Formula; Space group; Case; Theory; Remark; Result
amorphous mixed oxide of indium, gallium and zinc in the atomic proportions 3:1:2; -; "O atom (neighbours Ga at 1.80 Å (which has 3 O), Zn at 1.98 Å (4 O), In at 2.12 Å (5 O); 2.98 Å from the defect) at an O vacancy (charge +1; the missing O was bonded to 1 In, 1 Ga and 2 Zn; nearest metals Ga at 2.0 Å, Zn at 2.1 Å, Zn at 2.3 Å, In at 2.6 Å and Ga at 3.3 Å)"; r2SCAN meta-GGA; "a learned potential made the glass; this form is never the stable one in HSE06"; "local s spin magnetization inside the PAW sphere 0.006 electrons; l = 1 projected spin population in the atom's PAW augmentation sphere 0.083 electrons"
a-InGaZnO4 (cooling rate 3 K/ps); -; "O atom (bonded to 1 In, 1 Ga and 1 Zn; 3.64 Å from the defect) at interstitial H (charge +1; as a hydroxyl; nearest metals Ga at 2.3 Å, Ga at 2.4 Å, In at 2.6 Å, Ga at 3.0 Å and Ga at 3.0 Å)"; r2SCAN meta-GGA; "such values missed their lab check; a learned potential made the glass"; "C_Q(¹⁷O) 5.69 MHz; electric-field-gradient (EFG) asymmetry η 0.46"
α-quartz silicon(IV) oxide; P3221; P–S complex (P_Si–S_O), q = -1, point group C1; r2SCAN meta-GGA; further local modes may be missing; "mean P–O distance (defect P to 3 O neighbours) 1.653 Å; net spin magnetic moment 0 μ_B"
Σ13 (510)[001] symmetric tilt grain boundary in diamond-cubic C; -; -; HSE06 hybrid DFT; "from thin grains and few k-points, so it can be tenths of an eV off; a lower structure may exist"; "calculated band-gap energy 5.03 eV; E_HO − E_VBM(bulk) -0.51 eV; lowest empty level relative to the bulk CBM -0.80 eV"
CHCHCHC* → CHCHC* + CH* on TiSi(210) (Si-term., b < c < a); -; -; optB88-vdW//rev-vdW-DF2; the same calculation in rev-vdW-DF2 missed its lab check; reaction barrier measured from the adsorbed reactant 1.62 eV
F-loss channel forming GeF2Cl⁻ in DEA to gaseous GeF3Cl; -; -; CCSD(T)//ωB97X-D3(BJ); not checked against measurements; thermodynamic threshold (T = 0 K) 1.56 eV
amorphous InGaO_x (In/Ga = 3/1); -; "O atom (bonded to 2 In and 1 Ga; 3.21 Å from the defect) at an O vacancy (charge +2; the missing O was bonded to 3 In and 1 Ga; nearest metals In at 2.4 Å, In at 2.4 Å, In at 2.7 Å, Ga at 3.0 Å and Ga at 3.5 Å)"; r2SCAN meta-GGA; "not checked against measurements; a learned potential made the glass; includes a lasting rearrangement of the glass; without the cell's charged background, about 0.2 eV higher per unit of positive charge; with the core hole its sign may differ"; "initial-state chemical shift of the O 1s binding energy from its mean in the defect-free film -0.03 eV; initial-state O 1s core-level shift (CLS) from the same atom's binding energy in the pristine structure 0.14 eV"
single Rh atom on S-deficient freestanding monolayer 1T-PtS2, with a closest pair of S atoms removed from the top and bottom surfaces; -; -; rev-vdW-DF2 on r2SCAN+rVV10 geometries; "the same calculation in r2SCAN+rVV10 missed its lab check; the empty opening is metastable"; "adsorption energy at the most stable site, relative to the isolated atom (positive = bound) 4.85 eV; saddle-point energy for permeation relative to the free atom -3.15 eV; energy at the global minimum site vs. adatom on the pristine sheet -1.48 eV; transition-state energy for passing through the sheet, relative to an adatom on the pristine sheet 0.22 eV"
4H-carborundum; -; Li at the Si position (Li_Si), site 2a, first coordination shell 4 × C, average site–C distance 1.88 Å; DD-RSH-CAM; a charge may not be stable; "highest thermodynamically stable charge state 1 e; lowest stable charge state q -3 e"
gas-phase ion-pair dissociation e⁻ + LaCl2(NCO) → LaCl(NCO)⁺ + Cl⁻ + e⁻; -; -; PBE0-D3(BJ)//ωB97X-D3(BJ); not checked against measurements; thermodynamic threshold (T = 0 K) 7.53 eV
MgO; Fm-3m; vacancy of Mg, charge +1, spin 3/2, about C2v symmetry, nucleus: O with 5 Mg at 2.12 to 2.23 Å, 2.97 Å from the atom with the most spin; r2SCAN on HSE06 geometries; HSE06, which gave the structure, may spread the hole too far; "¹⁷O NQCC -9.94 MHz; integrated spin magnetization in the atom's Voronoi volume 0.583 electrons"
Mo native oxide, modeled as a-MoO3 with 4.1 OH/nm²; -; "reaction Ru(tmm)(CO)3 → Ru(tmm)(CO)2* + CO (Ru(tmm)(CO)3 = tricarbonyl(trimethylenemethane)ruthenium) at a full inhibitor layer of acetic acid (bound by AcOH + OH* → C2H3O2* + H2O; 4.1 per nm²), A = 1.46 nm², P = 10 Pa"; transition-state theory on r2SCAN+rVV10; "not checked against measurements; a structure isn't fully relaxed; from a constrained structure, not a true saddle; one patch of a glass that a learned potential made; the reference layer relaxed to a lower form; with estimated vibrations"; "activation energy of the reaction from the adsorbed state, from the local Arrhenius slope at 250 °C 1.77 eV; log10(ν / s⁻¹) of the reaction out of the adsorbed state at 250 °C 13.5; log10(k/s⁻¹) from the adsorbed state at 250 °C -3.6; lg(k_rev/s⁻¹), T = 250 °C 6.7"
gaseous RuH(SiHCl2)(chd)(CO)2; -; chd: 1,3-cyclohexadiene; ωB97X-D3(BJ); a species has a lower, rearranged form; electric dipole moment 5.16 D
2×1-reconstructed (100) face of germanium with one hydrogen atom chemisorbed on every dimer atom; -; band of the Ge-H stretch of GeH bonded to three Ge (8 modes per cell), 1.3 nm² surface cell; DFT (PBEsol); not checked against measurements; out-of-plane IR intensity per cell 180 km/mol
TiCl4 + SiCl3 → TiCl3 + SiCl4 reaction with all species adsorbed on Si-terminated TiSi2(111) in the C54 structure; -; -; RPBE//rev-vdW-DF2; this method puts whole depositions too far uphill; energy change of the surface reaction, each species adsorbed on its own -0.17 eV
NH2/NH-terminated amorphous Si3N4 (4.3 NH2/nm², 4.3 NH/nm²); -; "MoCl5 adsorbed on a full inhibitor layer of acetylacetone (enol) (bound by Hacac + NH2* → C5H7O2* + NH3; 3.4 per nm²), less one molecule per cell,, A = 1.16 nm², P = 10 Pa"; transition-state theory on HSE06-D3(BJ)//r2SCAN+rVV10; "not checked against measurements; one patch of a glass that a learned potential made; the slab has a lower form; with estimated vibrations"; log10(θ) at adsorption-desorption equilibrium for the intact molecule, 400 °C, reactions ignored -4.7
Rh_3 cluster on the clean TiC(100) surface; -; most stable cluster geometry obtained, surface reaction not included; DFT (PBEsol); "the same calculation in r2SCAN+rVV10 missed its lab check; rests on an intact structure that is metastable against reacting with the surface"; "E_b = [n E_adatom/slab − E_cluster/slab − (n − 1) E_slab]/n 0.48 eV; single-atom removal energy, referenced to an isolated adatom on the surface 0.64 eV; formation energy per atom relative to the bulk metal 1.13 eV; binding energy per atom relative to free atoms (positive = bound) 5.55 eV"
atomic H on the Si-terminated NiSi2(111) surface; -; 2.0 H atoms/nm², most stable site; rev-vdW-DF2; this method missed its lab check on pure metals; adsorption energy per H atom with respect to H2 gas (negative when exothermic) -0.30 eV
bare Ru(0001); -; "reaction [C5H9O2]* + HfCl4 → Cl* + [C5H9O2]HfCl3* at a full inhibitor layer of pivalic acid (bound by tBuCOOH → C5H9O2* + ½ H2; 3.8 per nm²), less one molecule per cell,, 1.57 nm² cell"; rev-vdW-DF2//r2SCAN+rVV10; "not checked against measurements; other bonds change too"; energy of the adsorbed products relative to the separated reactants -2.29 eV
a rearranged form of hydroxylated hexagonal La2O3(0001), with OH, after adsorbing 5.0 HF per nm²; -; 1.20 nm² cell; r2SCAN+rVV10; "a rebuilt layer, which a real surface needn't reach; from a provisional projection"; "initial mean ICOHP of intact O–La backbonds, surface O later bonded to 1 added H -2.82 eV; mean ICOHP of the intact O–La back bonds after modification, for surface O bonded to 1 added H -1.79 eV"
atomic Br adlayer on Si-terminated hexagonal MoSi2(10-11); -; supercell area of 1.07 nm²; rev-vdW-DF2; the surface itself rearranges; "work function of the adsorbate-covered surface at 7.5 per nm² 5.25 eV; mean atoms-in-molecules (Bader) net charge per adsorbate at 7.5 per square nanometre -0.55 e; work function of the adsorbate-covered surface at 8.4 per nm² 5.29 eV; mean atoms-in-molecules (Bader) net charge per adsorbate at 8.4 per square nanometre -0.56 e"
one bromine atom replacing a host atom 4.0 Å beneath the (0001) face of ferromagnetic cobalt; -; -; BEEF-vdW on rescaled rev-vdW-DF2 geometries; the same calculation in rev-vdW-DF2 missed its lab check on pure metals; energy to replace cobalt with bromine, using ferromagnetic solid cobalt and gas-phase HBr minus ½ H2 as reservoirs 3.35 eV
bixbyite diindium trioxide; Ia-3; F–F complex (F_O–F_i), charge +1, spin 1/2, about C1 symmetry, nucleus: In with 5 O at 2.10 to 2.23 Å and 1 F at 2.16 Å, 2.23 Å from the atom with the most spin; DD-PBE0 on HSE06 geometries; -; "quadrupolar coupling constant C_Q of ¹¹⁵In 243 MHz; integrated spin magnetization in the atom's Voronoi volume 0.001 electrons"
a-HfO2 (6.7 OH/nm²); -; "reaction O-H* + HfCp2Me2 → O-Hf(C5H5)2Me* + CH4 (HfCp2Me2 = bis(cyclopentadienyl)dimethylhafnium) at a full inhibitor layer of butanethiol (bound by BuSH + OH* → C4H9S* + H2O; 3.3 per nm²), less one molecule per cell,, A = 1.19 nm², P = 10 Pa"; transition-state theory on ωB97M-V//r2SCAN+rVV10; "not checked against measurements; one patch of a glass that a learned potential made; with estimated vibrations"; "Arrhenius-form activation energy for release of the gaseous product from the surface at 250 °C 0.07 eV; log10[k_des(product) (s⁻¹)] at 250 °C 12.3"